Relaxed structures from a DFT study of W(CO)6 adsorbed on Si(100)-(2×1), with one F on each dimer atom

They can include metastable forms and reference structures, such as a clean host or a free molecule. Learned potentials proposed many of the starting structures, and made any amorphous part.

A slab (C6F8H16O6Si56W), relaxed in r2SCAN+rVV10 with the first 32 atoms held:
93
Lattice="10.8715 0 0 0 10.8715 0 0 0 31" pbc="T T F"
H 0.805 0.805 5.004
H 6.24 0.804 5
H 1.912 1.912 5.004
H 7.35 1.914 5
H 3.523 3.523 5.004
H 8.957 3.522 5
H 4.63 4.63 5.004
H 10.068 4.632 5
H 0.804 6.24 5
H 6.241 6.241 5.004
H 7.348 7.348 5.004
H 1.914 7.35 5
H 3.522 8.957 5
H 8.959 8.959 5.004
H 4.632 10.068 5
H 10.066 10.066 5.004
Si 0 0 5.927
Si 5.436 0 5.927
Si 2.718 2.718 5.927
Si 8.154 2.718 5.927
Si 0 5.436 5.927
Si 5.436 5.436 5.927
Si 2.718 8.154 5.927
Si 8.154 8.154 5.927
Si 4.077 1.359 7.286
Si 9.513 1.359 7.286
Si 1.359 4.077 7.286
Si 6.795 4.077 7.286
Si 4.077 6.795 7.286
Si 9.513 6.795 7.286
Si 1.359 9.513 7.286
Si 6.795 9.513 7.286
Si 8.134 0.02 8.642
Si 5.455 2.698 8.642
Si 10.852 2.738 8.642
Si 8.174 5.417 8.642
Si 2.699 5.456 8.643
Si 0.02 8.135 8.643
Si 5.416 8.173 8.643
Si 2.737 10.852 8.643
Si 1.357 1.359 9.93
Si 4.079 4.077 9.93
Si 6.795 6.793 9.93
Si 9.513 9.514 9.93
Si 6.793 1.357 10.068
Si 9.514 4.079 10.068
Si 1.365 6.8 10.069
Si 4.072 9.507 10.069
Si -0.001 0.001 11.259
Si 2.718 2.718 11.256
Si 5.436 5.435 11.259
Si 8.153 8.154 11.256
Si 8.154 2.718 11.456
Si 0.005 5.441 11.456
Si 2.718 8.154 11.473
Si 5.431 10.867 11.456
Si 9.564 1.307 12.725
Si 4.02 1.411 12.724
Si 1.416 4.025 12.724
Si 6.743 4.128 12.725
Si 4.138 6.733 12.736
Si 9.461 6.851 12.724
Si 6.846 9.456 12.725
Si 1.298 9.574 12.736
Si 2.205 0.519 13.929
Si 0.495 2.227 13.927
Si 4.941 3.209 13.927
Si 3.231 4.916 13.928
Si 7.662 5.93 13.927
Si 5.955 7.64 13.929
Si 10.352 8.667 13.928
Si 8.645 10.377 13.927
O 2.719 8.155 14.946
F 0.113 2.617 15.433
F 5.323 2.819 15.433
F 8.053 5.548 15.433
F 8.255 10.759 15.433
F 2.588 0.175 15.453
F 2.847 5.261 15.452
F 5.61 8.022 15.453
F 10.696 8.284 15.452
C 2.714 8.153 16.1
O 0.431 5.911 17.94
O 4.942 5.879 17.937
O 0.463 10.416 17.923
C 1.242 6.708 18.029
C 4.143 6.689 18.034
C 1.262 9.607 18.026
O 4.973 10.39 17.982
W 2.703 8.148 18.103
C 4.163 9.59 18.057
C 2.688 8.14 20.169
O 2.679 8.134 21.31

A slab (C6F8H16O6Si56W), relaxed in r2SCAN+rVV10 with the first 32 atoms held:
93
Lattice="10.8715 0 0 0 10.8715 0 0 0 31" pbc="T T F"
H 0.805 0.805 5.004
H 6.24 0.804 5
H 1.912 1.912 5.004
H 7.35 1.914 5
H 3.523 3.523 5.004
H 8.957 3.522 5
H 4.63 4.63 5.004
H 10.068 4.632 5
H 0.804 6.24 5
H 6.241 6.241 5.004
H 7.348 7.348 5.004
H 1.914 7.35 5
H 3.522 8.957 5
H 8.959 8.959 5.004
H 4.632 10.068 5
H 10.066 10.066 5.004
Si 0 0 5.927
Si 5.436 0 5.927
Si 2.718 2.718 5.927
Si 8.154 2.718 5.927
Si 0 5.436 5.927
Si 5.436 5.436 5.927
Si 2.718 8.154 5.927
Si 8.154 8.154 5.927
Si 4.077 1.359 7.286
Si 9.513 1.359 7.286
Si 1.359 4.077 7.286
Si 6.795 4.077 7.286
Si 4.077 6.795 7.286
Si 9.513 6.795 7.286
Si 1.359 9.513 7.286
Si 6.795 9.513 7.286
Si 8.133 0.02 8.642
Si 5.455 2.698 8.642
Si 10.852 2.738 8.642
Si 8.174 5.417 8.642
Si 2.699 5.456 8.643
Si 0.02 8.135 8.643
Si 5.416 8.173 8.643
Si 2.737 10.852 8.643
Si 1.357 1.359 9.931
Si 4.078 4.077 9.93
Si 6.795 6.793 9.93
Si 9.512 9.515 9.93
Si 6.793 1.358 10.068
Si 9.514 4.079 10.068
Si 1.364 6.801 10.069
Si 4.071 9.508 10.069
Si -0.001 0.001 11.259
Si 2.718 2.719 11.256
Si 5.436 5.436 11.259
Si 8.153 8.154 11.256
Si 8.153 2.719 11.456
Si 0.005 5.441 11.456
Si 2.718 8.154 11.473
Si 5.431 10.867 11.456
Si 9.564 1.308 12.725
Si 4.02 1.411 12.724
Si 1.415 4.026 12.725
Si 6.743 4.129 12.725
Si 4.138 6.734 12.736
Si 9.46 6.852 12.724
Si 6.846 9.456 12.725
Si 1.297 9.574 12.737
Si 2.204 0.521 13.929
Si 0.494 2.228 13.927
Si 4.941 3.21 13.927
Si 3.231 4.918 13.929
Si 7.662 5.931 13.927
Si 5.954 7.641 13.93
Si 10.351 8.668 13.928
Si 8.644 10.378 13.927
O 2.717 8.155 14.951
F 0.112 2.617 15.433
F 5.323 2.82 15.433
F 8.052 5.549 15.433
F 8.254 10.76 15.433
F 2.587 0.178 15.453
F 2.848 5.263 15.453
F 5.609 8.023 15.453
F 10.694 8.284 15.453
C 2.71 8.161 16.105
O 0.445 10.428 17.91
O 0.44 5.918 17.966
O 4.952 5.917 17.968
C 1.245 6.722 18.047
C 1.248 9.623 18.018
O 4.954 10.426 17.974
C 4.146 6.721 18.055
W 2.696 8.172 18.108
C 4.148 9.622 18.052
C 2.68 8.184 20.175
O 2.671 8.191 21.316

A slab (C6F8H16O6Si56W), relaxed in r2SCAN+rVV10 with the first 32 atoms held:
93
Lattice="10.8715 0 0 0 10.8715 0 0 0 31" pbc="T T F"
H 0.805 0.805 5.004
H 6.24 0.804 5
H 1.912 1.912 5.004
H 7.35 1.914 5
H 3.523 3.523 5.004
H 8.957 3.522 5
H 4.63 4.63 5.004
H 10.068 4.632 5
H 0.804 6.24 5
H 6.241 6.241 5.004
H 7.348 7.348 5.004
H 1.914 7.35 5
H 3.522 8.957 5
H 8.959 8.959 5.004
H 4.632 10.068 5
H 10.066 10.066 5.004
Si 0 0 5.927
Si 5.436 0 5.927
Si 2.718 2.718 5.927
Si 8.154 2.718 5.927
Si 0 5.436 5.927
Si 5.436 5.436 5.927
Si 2.718 8.154 5.927
Si 8.154 8.154 5.927
Si 4.077 1.359 7.286
Si 9.513 1.359 7.286
Si 1.359 4.077 7.286
Si 6.795 4.077 7.286
Si 4.077 6.795 7.286
Si 9.513 6.795 7.286
Si 1.359 9.513 7.286
Si 6.795 9.513 7.286
Si 8.134 0.019 8.642
Si 5.455 2.698 8.642
Si 10.852 2.739 8.642
Si 8.174 5.417 8.642
Si 2.699 5.456 8.643
Si 0.02 8.135 8.643
Si 5.416 8.173 8.643
Si 2.737 10.852 8.643
Si 1.357 1.359 9.93
Si 4.079 4.077 9.93
Si 6.795 6.793 9.93
Si 9.513 9.514 9.931
Si 6.793 1.357 10.068
Si 9.514 4.079 10.068
Si 1.365 6.8 10.069
Si 4.072 9.508 10.069
Si 0 0.001 11.259
Si 2.718 2.718 11.255
Si 5.437 5.435 11.259
Si 8.154 8.154 11.257
Si 8.154 2.718 11.455
Si 0.005 5.441 11.456
Si 2.718 8.154 11.473
Si 5.431 10.867 11.456
Si 9.565 1.308 12.725
Si 4.02 1.411 12.724
Si 1.416 4.025 12.724
Si 6.743 4.129 12.725
Si 4.138 6.734 12.736
Si 9.462 6.852 12.725
Si 6.846 9.456 12.725
Si 1.298 9.575 12.736
Si 2.205 0.52 13.929
Si 0.495 2.227 13.927
Si 4.941 3.21 13.927
Si 3.231 4.917 13.928
Si 7.663 5.931 13.927
Si 5.956 7.64 13.929
Si 10.353 8.668 13.929
Si 8.645 10.377 13.927
O 2.72 8.156 14.949
F 0.113 2.618 15.433
F 5.323 2.819 15.433
F 8.053 5.548 15.433
F 8.255 10.759 15.433
F 2.589 0.176 15.452
F 2.846 5.261 15.452
F 5.612 8.022 15.453
F 10.698 8.286 15.453
C 2.72 8.154 16.103
O 4.95 5.872 17.931
O 0.491 10.43 17.939
O 0.437 5.918 17.957
C 1.251 6.714 18.041
C 4.152 6.683 18.032
C 1.285 9.615 18.036
O 5 10.377 17.98
W 2.717 8.148 18.106
C 4.185 9.582 18.055
C 2.713 8.141 20.173
O 2.71 8.137 21.313

A slab (C6F8H16O6Si56W), relaxed in r2SCAN+rVV10 with the first 32 atoms held:
93
Lattice="10.8715 0 0 0 10.8715 0 0 0 31" pbc="T T F"
H 0.805 0.805 5.004
H 6.24 0.804 5
H 1.912 1.912 5.004
H 7.35 1.914 5
H 3.523 3.523 5.004
H 8.957 3.522 5
H 4.63 4.63 5.004
H 10.068 4.632 5
H 0.804 6.24 5
H 6.241 6.241 5.004
H 7.348 7.348 5.004
H 1.914 7.35 5
H 3.522 8.957 5
H 8.959 8.959 5.004
H 4.632 10.068 5
H 10.066 10.066 5.004
Si 0 0 5.927
Si 5.436 0 5.927
Si 2.718 2.718 5.927
Si 8.154 2.718 5.927
Si 0 5.436 5.927
Si 5.436 5.436 5.927
Si 2.718 8.154 5.927
Si 8.154 8.154 5.927
Si 4.077 1.359 7.286
Si 9.513 1.359 7.286
Si 1.359 4.077 7.286
Si 6.795 4.077 7.286
Si 4.077 6.795 7.286
Si 9.513 6.795 7.286
Si 1.359 9.513 7.286
Si 6.795 9.513 7.286
Si 8.136 0.018 8.647
Si 5.459 2.694 8.642
Si 10.862 2.732 8.64
Si 8.166 5.42 8.643
Si 2.694 5.46 8.641
Si 0.016 8.138 8.647
Si 5.422 8.164 8.639
Si 2.734 10.859 8.643
Si 4.076 4.078 9.917
Si 9.511 9.514 9.945
Si 1.364 1.365 9.95
Si 9.517 4.075 10.044
Si 6.789 6.79 9.95
Si 4.079 9.508 10.044
Si 6.796 1.358 10.073
Si 1.357 6.797 10.071
Si 0 0.005 11.277
Si 2.734 2.739 11.267
Si 5.414 5.421 11.266
Si 8.149 8.154 11.278
Si 8.174 2.726 11.443
Si 10.856 5.432 11.445
Si 2.722 8.169 11.446
Si 5.428 10.851 11.443
Si 9.557 1.306 12.745
Si 4.008 1.39 12.698
Si 1.387 4.009 12.71
Si 6.764 4.147 12.696
Si 4.145 6.766 12.711
Si 9.464 6.848 12.74
Si 6.847 9.468 12.747
Si 1.306 9.562 12.741
Si 2.209 0.503 13.936
Si 0.495 2.212 13.941
Si 7.652 5.944 13.935
Si 5.943 7.657 13.942
Si 10.368 8.657 13.942
Si 5.428 2.727 14.007
Si 2.802 5.351 14.016
Si 8.659 10.367 13.951
F 6.501 1.659 14.573
F 1.854 6.3 14.883
O 3.642 4.507 15.166
F 0.153 2.622 15.449
F 2.594 0.152 15.453
C 4.573 3.574 15.455
F 8.003 5.557 15.452
F 5.533 7.994 15.451
F 10.714 8.312 15.465
F 8.338 10.689 15.485
O 8.223 2.924 16.839
O 5.247 10.788 16.808
C 5.153 1.037 17.009
C 7.1 3.007 17.028
W 5.08 3.052 17.405
C 3.066 3.018 17.805
C 5.073 5.063 17.82
O 1.943 3.01 18.008
O 5.055 6.185 18.029
C 5.48 2.644 19.402
O 5.665 2.457 20.512
